DFT results

Within r2SCAN+rVV10, Y2GeO5(20-1)/Ca3GeO(100) is found to have a work of separation of 1.39 J/m², a shortest distance across of 2.22 Å and an interface dipole of 0.90 eV.
Within r2SCAN, HfGa3 on AlN(10-10) is found to have an interface energy of 2.05 J/m².
hydrogen interstitial at the TiN(111)/Si(111) interface (at a coverage of 1.95 × 10¹⁴ atoms cm⁻²) was studied in r2SCAN (remark: another sort of site lies lower; the contact is strongly strained; an idealized interface; this method failed its lab check), where its segregation energy (from the interior of Si) equals -2.27 eV, its segregation energy (from the interior of TiN) equals -3.25 eV and its partition energy (inside TiN less inside Si) equals 0.98 eV.
Within r2SCAN+rVV10 with HSE06 band edges, the ZrSiO4(110)/Ca2Ge(100) heterojunction is found to have a valence offset (film less substrate) of -5.58 eV and a conduction offset (film less substrate) of 0.21 eV.
a film of Ni(100) on RuSi(100) was studied in r2SCAN+rVV10 with HSE06 band edges (remark: this method failed a lab check: a barrier's change between two metals on one substrate), where its electron barrier equals 0.43 eV and its hole barrier equals 0.27 eV.
Within r2SCAN+rVV10 with HSE06 band edges, the interface between Re(0001) and K2NiF4-structured Sr2TiO4(001) (remark: the interface didn't stay intact) is found to have an electron barrier of 0.20 eV.
a Sn/HfO2 stack was studied in r2SCAN (remark: a learned potential made the glass; this method failed a lab check: effective work function on HfO₂), where its effective work function equals 4.198 eV.
Si0.96875Ge0.03125/Si0.78125Ge0.21875 on Si(110) was studied in HSE06+SOC, where its electron barrier from the first layer into the second equals 0.049 eV, its hole barrier from the first layer into the second equals -0.205 eV, its theoretical first layer's gap equals 1.095 eV and its theoretical second layer's gap equals 0.938 eV.
Within r2SCAN+rVV10 with HSE06 band edges, a film of TiW(100) [bcc (100)] on GeAsSe(001) (remark: this method failed a lab check: a barrier's change between two metals on one substrate) is found to have an electron barrier of 1.32 eV and a hole barrier of 0.96 eV.
CuTe(001)/HoN(100) was studied in r2SCAN+rVV10 (remark: this method failed a lab check: work of separation), where its work of separation equals 0.55 J/m².
Within r2SCAN with HSE06 band edges, a crystalline AgIr/ZrO2 stack, with 7 interfacial O atoms per nm² (remark: a learned potential made the glass; doubtful) is found to have a hole barrier of 1.922 eV.
an Ir3Pb/Al2O3 stack was studied in r2SCAN (remark: a learned potential made the glass), where its work function of the parted electrode equals 4.133 eV and its unrelaxed work of separation equals 0.457 J/m².
the Al0.125In0.875As/In0.1875Ga0.8125As0.5625Sb0.4375 heterojunction grown on InP(001) was studied in HSE06+SOC, where its electron barrier from the first layer into the second equals 0.333 eV, its hole barrier from the first layer into the second equals -0.357 eV, its theoretical first layer's gap equals 0.600 eV and its theoretical second layer's gap equals 0.576 eV.
Within r2SCAN, the interface between V2B3 and Si(110) is found to have an interface energy of 1.33 J/m².
Within r2SCAN, a MoTl/ZrO2 stack (remark: a learned potential made the glass) is found to have a work function of the parted electrode of 3.805 eV and a unrelaxed work of separation of 0.607 J/m².
the interface between MgGa2 and O-terminated diamond(111) was studied in r2SCAN with HSE06 band edges (remark: this method failed its lab check), where its electron barrier equals 4.08 eV and its hole barrier equals 1.22 eV.